{"formula": "dissociative ionization of gas-phase WHF3 by electron impact to give WF3⁺ + H + 2e⁻", "xc": "B2GP-PLYP-D3(BJ)//ωB97X-D3(BJ)", "remark": "not checked against measurements; a ground state's spin is unsure", "thermochemical onset at 0 K [eV]": 11.23}
{"formula": "substitutional S at a lattice site 2.3 Å below the stepped Ru(10-15) surface", "xc": "BEEF-vdW on rescaled rev-vdW-DF2 geometries", "remark": "the same calculation in rev-vdW-DF2 missed its lab check on pure metals; metastable, as the impurity lies over 1 eV lower away from the site", "E_sub (S from H2S(g) − H2(g), Ru to Ru(s)) [eV]": 1.42, "E_seg (vs. equivalent site 3.9 Å deep, negative when this site is preferred) [eV]": -0.48}
{"formula": "Mo(110) surface with a 1/2 ML (2×1) oxygen overlayer in threefold sites", "case": "I atom (bonded to Hf, and to 2 Mo of the surface) of intact adsorbed HfI4, coverage 0.89 × 10¹⁴ cm⁻²", "xc": "r2SCAN on r2SCAN+rVV10 geometries", "ground-state partial charge on I from Bader analysis [e]": -0.40, "final-state Bader charge of I, including the core-hole charge [e]": 0.04, "Bader electrons gained by the adsorbate upon core-hole creation (overestimates the charge transfer)": 0.65}
{"formula": "silicon-I", "case": "aluminum–fluorine complex (Al_Si–F_i), charge 0, C1 symmetry, local vibrational mode: the only one, an asymmetric Si-F-Al stretch", "xc": "RPBE at r2SCAN's lattice", "harmonic wavenumber for a supercell of 64 lattice sites with single-k-point sampling [cm^-1]": 658}
{"formula": "the gas-phase silylation SnCl2 + SiH4 → Sn(SiH3)Cl + HCl", "xc": "transition-state theory with Eckart tunneling on PBE0-D3(BJ)//ωB97X-D3(BJ)", "remark": "not checked against measurements", "log10 of the high-pressure-limit rate constant (cm³ molecule⁻¹ s⁻¹) at 100 °C": -29.0, "log10 of the high-pressure-limit rate constant (cm³ molecule⁻¹ s⁻¹) at 200 °C": -25.5, "log10 of the high-pressure-limit rate constant (cm³ molecule⁻¹ s⁻¹) at 300 °C": -23.1, "log10 of the high-pressure-limit rate constant (cm³ molecule⁻¹ s⁻¹) at 400 °C": -21.5}
{"formula": "amorphous InGaZnO4 of low density (5.24 g/cm³)", "case": "Ga atom (bonded to 4 O; 2.88 Å from the defect) at interstitial H (charge -1; as a hydroxyl; nearest metals Zn at 2.4 Å, Ga at 2.6 Å, In at 2.6 Å, In at 2.7 Å and Ga at 2.9 Å)", "xc": "r²SCAN", "remark": "not checked against measurements; a learned potential made the glass; metals trap two of the electrons, and in HSE06 such forms are almost never as stable as charge +1; without the cell's charged background, about 0.2 eV higher per unit of positive charge; with the core hole its sign may differ", "initial-state contribution to the Ga 1s binding energy shift from the average over Ga atoms in the defect-free film [eV]": -0.16, "initial-state Ga 1s core-level binding energy shift relative to the same atom in the defect-free structure [eV]": -0.14}
{"formula": "Si-rich hydrogenated amorphous silicon nitride (a-SiN:H, 13 at.% H, Si52N56H16 supercell)", "case": "reaction Si-N + H2 → Si-H + H-N of one molecule with one Si-N bond, at a typical 1.75 Å bond making Si–N–Si angles of 125° and 127°, target Si bonded to 4 N, leaving N to 3 Si", "xc": "PBE0-D3(BJ) on r2SCAN+rVV10 geometries", "remark": "barely checked against measurements; the glass is a bond-switching model; other bonds change too; probably about 0.2 eV too low, to judge by coupled cluster on molecules; the highest of 2 saddles; a higher saddle may lie on the way", "ΔE‡ (relative to the separated gas molecule and glass) [eV]": 2.57, "barrier height from the molecule's lowest-energy configuration adjacent to the bond [eV]": 2.76}
{"formula": "the reaction NH* + O* → OH* + N* on Rh(111)", "xc": "rev-vdW-DF2", "remark": "not checked against measurements", "reaction energy with each species adsorbed separately [eV]": 0.37}